Calculated properties

| Compound | System | Theory | Remark | Net s spin on the atom (in its PAW sphere) [electrons] | Net p spin on the atom (in its PAW sphere) [electrons] |
|---|---|---|---|---|---|
| InGaZnO4 (amorphous, low density, 4.75 g/cm³) | O atom (neighbours Ga at 1.86 Å (which has 4 O), In at 2.04 Å (5 O), In at 2.12 Å (4 O); 2.6 Å from the defect) at an O vacancy holding one H (charge 0; as H on metal; the missing O was bonded to 2 In and 1 Ga; nearest metals Ga at 1.7 Å, In at 2.7 Å, Zn at 3.3 Å, Ga at 3.3 Å and In at 3.4 Å) | DFT (r2SCAN) | a learned potential made the glass | 0.006 | 0.050 |